Calculated properties

DFT-LDA run on Ba3CaO4 (Pm-3m, No. 221) finished: longitudinal speed of sound in a polycrystal = 5.210 km/s, transverse speed of sound in a polycrystal = 2.885 km/s, elastic Debye temperature = 358.9 K, hole mass (harmonic mean over directions) = 0.824 m_e
rVV10 run on AuInTe2 (Pbcn), neutral Te vacancy, 32-atom cell, from the pure elements finished: formation energy = 1.22 eV
DFT (PBEsol) run on Ag2MnCr2S6 (C2/m, No. 12), (110) slab, slab thickness = 10.1 Å finished: net magnetic moment = 0.82 μB/atom
DFT (r2SCAN) run on V2W6Sn (Immm, No. 71) finished: formation energy = 0.14 eV/atom
DFT (r2SCAN) run on scandium(III) telluride (Sc2Te3) (P2_1/m, No. 11), (010) slab, slab thickness = 4.1 Å finished: surface energy = 0.39 J/m2
DFT (PBEsol) run on La2CoRhO6 (R-3, No. 148), (11-20) slab, slab thickness = 8.4 Å (remark: doubtful) finished: work function = 4.81 eV
DFT (r2SCAN) run on In5GaAs2Sb4 (Pm, No. 6), P on the Sb site (P(Sb)) (site 4 of 4), 1 in every 8 substituted finished: substitution energy = -0.07 eV
SG4 run on Ca3Au9Sn2 (C2/m, No. 12), Sc on the Ca site (Sc(Ca)) (18-fold site), 1 in every 6 substituted (remark: doubtful: it includes the strain energy of another functional's geometry) finished: substitution energy = -0.07 eV
DFT (PBEsol) run on Sc10Ge3Te3 (P31m, No. 157), As on the Ge site (As(Ge)), 1 in every 9 substituted finished: substitution energy = -0.63 eV
DFT (PBEsol) run on NaIrS2 (P-3m1, No. 164) (remark: without LO-TO splitting) finished: highest zone-center phonon frequency = 343 cm-1
PET-MAD-S 1.6 (machine-learned potential) run on Ra2IBr7 (P1, No. 1) finished: bulk modulus = 14 GPa
hybrid DFT (HSE06) run on Sr5Si4 (C2/m, No. 12) (remark: doubtful: it includes the strain energy of another functional's geometry) finished: formation energy = -0.42 eV/atom
PBEsol+DMFT run on Y2C3N6 (P-1, No. 2), Pd on the Y site (Pd(Y)), 1 in every 6 substituted finished: largest lasting moment of a d shell in the paramagnet = 0.304 μB, largest instantaneous moment of a d shell = 1.065 μB
BEEF-vdW run on TaVW4Mo2 (P-4m2, No. 115), Zr on the Ta site (Zr(Ta)), 1 in every 4 substituted finished: substitution energy = 0.65 eV
DFT (PBEsol) run on Ti3InN (R-3m, No. 166), Ag on the Ti site (Ag(Ti)), 1 in every 21 substituted finished: substitution energy = 2.26 eV
PET-OMat-S (machine-learned potential) run on NbMn4In (F-43m, No. 216), neutral vacancy on the In sublattice (V(In)), 24-atom supercell, referenced to the pure elements finished: formation energy = 2.74 eV